First-principles data

r2SCAN gives MgGaRhO4 in Imma a splitting of the top two valence bands of 0.36 eV. r2SCAN+rVV10 shifted to the HSE06 gap predicts that C16H20Cl2NiO10 in P-1 has a direct absorption edge (α = 1 μm⁻¹) of 4.79 eV, a computed E_onset − Eg of 0.44 eV, a direct absorption edge (α = 10 μm⁻¹) of 4.91 eV, a 589 nm absorption coefficient due to k-conserving transitions of 0.00 per μm and an ideal solar cell efficiency for a 0.5 μm thick absorber with direct absorption only of 0.0 %. r2SCAN+U predicts that Mg2FeTeO6 in P1 has an E_form of -2.08 eV atom⁻¹. r2SCAN predicts that Ca8Ir2Sn in C2 has a DOS at the Fermi level (SOC included) of 0.53 per eV per atom. r2SCAN predicts that Ca2Pt4Ge3Sb in P-4m2 has a plasma frequency of 4.58 eV, a r.m.s. Fermi speed of 6.39 ×10⁵ m/s, a ρ·λ of 15.4 ×10⁻¹⁶ Ω m², an ωp,min of 2.00 eV, a ħω_p (max) of 5.42 eV and a resistivity × MFP along the best axis of 11.0 ×10⁻¹⁶ Ω m². r2SCAN gives CaGaGe in P6_3/mmc an unsigned quadrupole coupling constant (QCC) of Ge of 15.5 MHz and a Ge NQR frequency ν_NQR (highest line) of 2.59 MHz. r2SCAN predicts that Mg12PtIn3 in P4/mmm has an E_form of -0.20 eV atom⁻¹. r2SCAN+rVV10 gives KI2 in C2/m an elastic constant C44 of 9.8 GPa, an elastic constant C55 of 3.7 GPa, an elastic constant C66 of 1.9 GPa, an elastic constant C15 of -3.5 GPa, an elastic constant C25 of 1.1 GPa and an elastic constant C35 of 2.0 GPa. r2SCAN+rVV10 predicts that SnGe2F6 in C2/c has a m*_DOS (electrons) of 1.7 m_0, an effective conduction band density of states (300 K) of 5.6e+19 cm⁻³, a CB1–CB2 separation of 0.00 eV, an effective mass of holes of 2.1 m_0, a hole density-of-states effective mass of 4.0 m_0 and a NV (300 K) of 2e+20 cm⁻³. r2SCAN+rVV10 gives C24H20CdN10O6 in P-1 an average Cd Bader charge of 1.43 e, an average C Bader charge of 0.44 e, an average O Bader charge of -0.85 e, an average N Bader charge of -1.16 e and an average H Bader charge of 0.24 e. r2SCAN gives NbRh5 in Cmmm an ε1 at 633 nm of -13 and an imaginary permittivity ε″ at 633 nm of 39. r2SCAN+rVV10 shifted to the HSE06 gap predicts that K2UGeTe4 in P2/m has a refractive index at 589 nm for light polarized nearly perpendicular to the ab plane of 2.73, a 589 nm refractive index along an indicatrix axis inclined at 4° to a of 3.48 and a refractive index n along [010] at λ = 589 nm of 3.76. r2SCAN gives NaMg(SO4)2 in P-3m1 a saturation magnetic polarisation Js of 0.076 T and a degree of spin polarisation at the Fermi energy of -99 %. r2SCAN+rVV10 gives Mn3Se2S4 in P3m1 a partial DOS of Mn 3d states at EF per eV and Mn atom of 0.12, a partial DOS of Se 4p states at EF per eV and Se atom of 0.19 and a partial DOS of S 3p states at EF per eV and S atom of 0.17. r2SCAN gives LaYAg2Sn2 in P3m1 a partial DOS of La 5d states at EF per eV and La atom of 0.23, a partial DOS of La 4f states at EF per eV and La atom of 0.019, a partial DOS of Y 4d states at EF per eV and Y atom of 0.23, a partial DOS of Ag 4d states at EF per eV and Ag atom of 0.022, a partial DOS of Sn 5s states at EF per eV and Sn atom of 0.003 and a partial DOS of Sn 5p states at EF per eV and Sn atom of 0.067. r2SCAN gives Ca8PdAg2 in C2/m a DOS(EF) of 0.85 per eV per atom. r2SCAN gives CaIn3 in P6_3/mmc a width of the hyperbolic region of 0.00 eV and a mean imaginary part of the interband dielectric function from 800 to 2500 nm of 65. r2SCAN predicts that Ca13Al14 in C2/m has a mean atomic volume of 25.8 A^3/atom. r2SCAN + spin-orbit coupling gives V6GaSn in Pm-3 an orbital moment μL of V with magnetisation parallel to [111] of -0.020 μB and an orbital moment μL of V with magnetisation parallel to [2 −1 −1] of -0.021 μB. r2SCAN predicts that La3PdPt2Pb3 in P-62m has an E_form of -0.98 eV atom⁻¹. r2SCAN gives ZrIr2 in Fd-3m an avg. Bader vol. (Zr) of 13.4 Å³ and an avg. Bader vol. (Ir) of 18.4 Å³. HSE06 gives Nd2MgSnO6 in P2_1/c (remark: 4f levels left out) a computed Eg (direct) of 5.95 eV, a bandgap calculated with spin–orbit coupling (SOC) of 5.85 eV and a computed minimum vertical band gap in the presence of SOC of 5.93 eV. r2SCAN+rVV10 predicts that Fr5Br2Cl3 in C2/m has a nearest-neighbour Fr–Cl distance of 3.39 angstrom and a nearest-neighbour Fr–Br distance of 3.76 angstrom. r2SCAN+rVV10 predicts that Tl2Ce2PaS6 in C2/m has a nearest-neighbour Pa–S distance of 2.73 angstrom, a nearest-neighbour Ce–S distance of 2.85 angstrom and a nearest-neighbour Tl–S distance of 3.21 angstrom. r2SCAN predicts that Rh2GaSi in P4/mmm has a shear modulus of 45.5 GPa, a Young's modulus of 127 GPa, a transverse contraction ratio of 0.40, a mass density of 9.49 g/cc, a B of 208 GPa and a universal anisotropy factor AU of 4.7. r2SCAN gives Ni2SbAs in Pbcm an unsigned quadrupole coupling constant (QCC) of As of 26.9 MHz and an As NQR frequency ν_NQR (highest line) of 13.5 MHz. r2SCAN predicts that SrInPuO6 in P-31c has a hole eff. mass (ab plane) of 12 m_0 and a hole effective mass along the c axis of 3.6 m_0. r2SCAN predicts that Sc2IrPd in P4/mmm has a DOS(EF) of 0.47 per eV per atom. r2SCAN predicts that Ag3BrF5 in C2/m has an avg. Bader vol. (Ag) of 16.1 Å³, an avg. Bader vol. (Br) of 28.3 Å³ and an avg. Bader vol. (F) of 14.4 Å³. r2SCAN predicts that Hf2VCo3 in R-3m has an interband ε2 at 3 eV of 22 and an interband ε2 at 5 eV of 9.1. r2SCAN+U gives Cs2PuCl6 (dicesium plutonium hexachloride) in Fm-3m a saturation magnetic polarisation Js of 0.15 T. r2SCAN predicts that NbCrPd6 in P4/mmm has an unsigned quadrupole coupling constant (QCC) of Cr of 4.52 MHz and a Cr NQR frequency ν_NQR (highest line) of 2.26 MHz.